Computed values

Bi5O2S5 (space group C2/m) by r²SCAN → ratio of the second-greatest to the greatest of the three principal plasma energies 0.84, share of sunlight that a flat surface absorbs 63 %, transmittance of daylight through a film 200 nm thick 0.00 %, plasmonic quality −ε1/ε2 at 555 nm 0.00, reflectance at 555 nm 40 %, contrast of the reflectance between polarisations at 555 nm 13 points
Hf2Ge (space group I4/mcm) by r²SCAN → ratio of the second-greatest to the greatest of the three principal plasma energies 0.55, share of sunlight that a flat surface absorbs 48 %, transmittance of daylight through a film 10 nm thick 29 %, plasmonic quality −ε1/ε2 at 633 nm 0.00, reflectance at 633 nm 47 %, contrast of the reflectance between polarisations at 633 nm 4 points
Ru7Sc4Ge6 (space group Im-3m) by r²SCAN → ratio of the second-greatest to the greatest of the three principal plasma energies 1, share of sunlight that a flat surface absorbs 45 %, transmittance of daylight through a film 10 nm thick 19 %, plasmonic quality −ε1/ε2 at 300 nm 0.407, reflectance at 300 nm 56 %, contrast of the reflectance between polarisations at 300 nm 0 points
NbTeSe (space group R3m) by r²SCAN → ratio of the second-greatest to the greatest of the three principal plasma energies 1, share of sunlight that a flat surface absorbs 64 %, transmittance of daylight through a film 10 nm thick 40 %, plasmonic quality −ε1/ε2 at 633 nm 0.00, reflectance at 633 nm 36 %, contrast of the reflectance between polarisations at 633 nm 9 points
Mo5Ge3 (space group I4/mcm) by r²SCAN → ratio of the second-greatest to the greatest of the three principal plasma energies 0.88, share of sunlight that a flat surface absorbs 38 %, transmittance of daylight through a film 10 nm thick 16 %, plasmonic quality −ε1/ε2 at 250 nm 0.0329, reflectance at 250 nm 47 %, contrast of the reflectance between polarisations at 250 nm 4 points
BiHgAs (space group R3m) by r²SCAN → ratio of the second-greatest to the greatest of the three principal plasma energies 1, share of sunlight that a flat surface absorbs 52 %, transmittance of daylight through a film 10 nm thick 16 %, plasmonic quality −ε1/ε2 at 633 nm 0.00, reflectance at 633 nm 49 %, contrast of the reflectance between polarisations at 633 nm 7 points
La3Bi7 (space group Cmmm) by r²SCAN → ratio of the second-greatest to the greatest of the three principal plasma energies 0.86, share of sunlight that a flat surface absorbs 35 %, transmittance of daylight through a film 10 nm thick 19 %, plasmonic quality −ε1/ε2 at 633 nm 0.20, reflectance at 633 nm 60 %, contrast of the reflectance between polarisations at 633 nm 5 points
Y3Hf2N4 (space group P-3m1) by r²SCAN → ratio of the second-greatest to the greatest of the three principal plasma energies 1, share of sunlight that a flat surface absorbs 38 %, transmittance of daylight through a film 10 nm thick 56 %, plasmonic quality −ε1/ε2 at 633 nm 1.10, reflectance at 633 nm 68 %, contrast of the reflectance between polarisations at 633 nm 3 points
AlY3N2 (space group P63/mmc) by r²SCAN → ratio of the second-greatest to the greatest of the three principal plasma energies 1, share of sunlight that a flat surface absorbs 52 %, transmittance of daylight through a film 200 nm thick 0.00 %, plasmonic quality −ε1/ε2 at 555 nm 0.00, reflectance at 555 nm 37 %, contrast of the reflectance between polarisations at 555 nm 9 points
Ti3MgN4 (space group Cmmm) by r²SCAN → ratio of the second-greatest to the greatest of the three principal plasma energies 1, share of sunlight that a flat surface absorbs 49 %, transmittance of daylight through a film 10 nm thick 68 %, plasmonic quality −ε1/ε2 at 633 nm 0.00, reflectance at 633 nm 17 %, contrast of the reflectance between polarisations at 633 nm 10 points
CuNbTe2 (space group P21/m) by r²SCAN → ratio of the second-greatest to the greatest of the three principal plasma energies 0.84, share of sunlight that a flat surface absorbs 59 %, transmittance of daylight through a film 10 nm thick 31 %, plasmonic quality −ε1/ε2 at 633 nm 0.00, reflectance at 633 nm 38 %, contrast of the reflectance between polarisations at 633 nm 8 points
CuAl2-type Sn2Fe by r²SCAN → ratio of the second-greatest to the greatest of the three principal plasma energies 1, share of sunlight that a flat surface absorbs 37 %, transmittance of daylight through a film 200 nm thick 0.00 %, plasmonic quality −ε1/ε2 at 555 nm 0.00, reflectance at 555 nm 62 %, contrast of the reflectance between polarisations at 555 nm 2 points
Sc3NiC4 (space group Immm) by r²SCAN → ratio of the second-greatest to the greatest of the three principal plasma energies 0.82, share of sunlight that a flat surface absorbs 52 %, transmittance of daylight through a film 10 nm thick 45 %, plasmonic quality −ε1/ε2 at 633 nm 0.16, reflectance at 633 nm 46 %, contrast of the reflectance between polarisations at 633 nm 49 points
L21 SnHfNi2 by r²SCAN → ratio of the second-greatest to the greatest of the three principal plasma energies 1, share of sunlight that a flat surface absorbs 52 %, transmittance of daylight through a film 200 nm thick 0.00 %, plasmonic quality −ε1/ε2 at 555 nm 0.00, reflectance at 555 nm 45 %, contrast of the reflectance between polarisations at 555 nm 0 points
ZrPr3Sb5 (space group P63/mcm) by r²SCAN → ratio of the second-greatest to the greatest of the three principal plasma energies 0.41, share of sunlight that a flat surface absorbs 49 %, transmittance of daylight through a film 200 nm thick 0.00 %, plasmonic quality −ε1/ε2 at 555 nm 0.00, reflectance at 555 nm 53 %, contrast of the reflectance between polarisations at 555 nm 9 points
ZnTi3N (space group Cmcm) by r2SCAN+rVV10 → ratio of the second-greatest to the greatest of the three principal plasma energies 0.63, share of sunlight that a flat surface absorbs 46 %, transmittance of daylight through a film 10 nm thick 26 %, plasmonic quality −ε1/ε2 at 633 nm 0.00, reflectance at 633 nm 55 %, contrast of the reflectance between polarisations at 633 nm 5 points
HfZrTi2As2 (space group I4mm) by r²SCAN → ratio of the second-greatest to the greatest of the three principal plasma energies 1, share of sunlight that a flat surface absorbs 44 %, transmittance of daylight through a film 200 nm thick 0.00 %, plasmonic quality −ε1/ε2 at 555 nm 0.00, reflectance at 555 nm 49 %, contrast of the reflectance between polarisations at 555 nm 4 points
Ti6CSe2 (space group C2/m) by r²SCAN → ratio of the second-greatest to the greatest of the three principal plasma energies 0.85, share of sunlight that a flat surface absorbs 44 %, transmittance of daylight through a film 200 nm thick 0.00 %, plasmonic quality −ε1/ε2 at 555 nm 0.00, reflectance at 555 nm 51 %, contrast of the reflectance between polarisations at 555 nm 9 points
NiHfP (space group Pnma) by r²SCAN → ratio of the second-greatest to the greatest of the three principal plasma energies 0.84, share of sunlight that a flat surface absorbs 50 %, transmittance of daylight through a film 200 nm thick 0.00 %, plasmonic quality −ε1/ε2 at 555 nm 0.00, reflectance at 555 nm 48 %, contrast of the reflectance between polarisations at 555 nm 12 points
Ga2Ir3Ac (space group P6/mmm) by r²SCAN → ratio of the second-greatest to the greatest of the three principal plasma energies 0.43, share of sunlight that a flat surface absorbs 36 %, transmittance of daylight through a film 10 nm thick 34 %, plasmonic quality −ε1/ε2 at 633 nm 0.58, reflectance at 633 nm 62 %, contrast of the reflectance between polarisations at 633 nm 33 points
CsCl-type AlSc by r2SCAN+rVV10 → ratio of the second-greatest to the greatest of the three principal plasma energies 1, share of sunlight that a flat surface absorbs 44 %, transmittance of daylight through a film 10 nm thick 17 %, plasmonic quality −ε1/ε2 at 633 nm 0.02, reflectance at 633 nm 61 %, contrast of the reflectance between polarisations at 633 nm 0 points
NdPrSb2 (space group R-3m) by r²SCAN → ratio of the second-greatest to the greatest of the three principal plasma energies 1, share of sunlight that a flat surface absorbs 60 %, transmittance of daylight through a film 10 nm thick 37 %, plasmonic quality −ε1/ε2 at 633 nm 0.00, reflectance at 633 nm 38 %, contrast of the reflectance between polarisations at 633 nm 0 points
Ta4FeGa (space group P3m1) by r²SCAN → ratio of the second-greatest to the greatest of the three principal plasma energies 0.97, share of sunlight that a flat surface absorbs 40 %, transmittance of daylight through a film 10 nm thick 17.5 %, plasmonic quality −ε1/ε2 at 555 nm 0.00, reflectance at 555 nm 56 %, contrast of the reflectance between polarisations at 555 nm 1 points
Ti3P (space group P42/n) by r²SCAN → ratio of the second-greatest to the greatest of the three principal plasma energies 0.77, share of sunlight that a flat surface absorbs 43 %, transmittance of daylight through a film 10 nm thick 23 %, plasmonic quality −ε1/ε2 at 633 nm 0.04, reflectance at 633 nm 55 %, contrast of the reflectance between polarisations at 633 nm 1 points